DFT results

Task: estimate the DFT (PBEsol) result for MnTiVO4 (Cm).
Answer: V/N 10.2 Å^3/atom

Q: What does r2SCAN meta-GGA give for As1 Ca1 Cu1 F1 (P4/nmm, #129) (-1% axial strain in the [100] direction)?
A: The V/N is 16.3 Å^3/atom.

Task: estimate the r2SCAN meta-GGA result for Al6 Mg1 Sc1 (P4/mmm, #123) (ε_biax = -1% in the (001) plane).
Answer: V/N 16.9 Å^3/atom

Q: What does HSE06 hybrid DFT give for Al5 Ir2 Nb1 (I4/mmm, #139)?
A: The V/N is 14.8 Å^3/atom.

Q: What does AM05 give for Pt6 Ta7 (R-3m, #166)?
A: The V/N is 16.4 Å^3/atom.

Task: estimate the OFR2 result for In1 Pd7 (I4/mmm, #139) (pressurized to 5 GPa).
Answer: V/N 14.8 Å^3/atom

Task: estimate the rVV10 result for CSe2 (P42/mnm).
Answer: V/N 29.4 Å^3/atom

Q: What does DFT (PBEsol) give for La3YSc2O6 (C2/m) (-0.5% uniaxial strain along [001])?
A: The V/N is 19.4 Å^3/atom.

Task: estimate the DFT (PBEsol) result for Mn1 Te4 V2 (Cm, #8).
Answer: V/N 20.8 Å^3/atom

Task: estimate the HSE06 hybrid DFT result for Hg3 Mg2 S6 Zn1 (P3m1, #156).
Answer: V/N 23.9 Å^3/atom

Q: What does HSE06+D3(BJ) give for Ga2 Mg2 O2 Se3 (P-3m1, #164)?
A: The V/N is 17.6 Å^3/atom.

Task: estimate the HSE06 hybrid DFT result for Ag1 Cu1 Hg5 (I4mm, #107).
Answer: V/N 20.8 Å^3/atom

Q: What does BEEF-vdW give for Cd3 V1 (Pm-3m, #221) (-1.5% axial strain in the [110] direction) (remark: not the ground state)?
A: The V/N is 20.8 Å^3/atom.

Q: What does r2SCAN meta-GGA give for Al2 Mn3 Si1 (Cmmm, #65)?
A: The V/N is 12.7 Å^3/atom.

Task: estimate the GFN1-xTB (tight binding) result for Al2 As3 Ga2 N1 (P-4m2, #115) (ε_biax = +0.75% in the (001) plane).
Answer: V/N 19.9 Å^3/atom

Task: estimate the DFT (PBEsol) result for RuPt4NiSi4 (Amm2) (+0.5% uniaxial strain along [100]).
Answer: V/N 14.1 Å^3/atom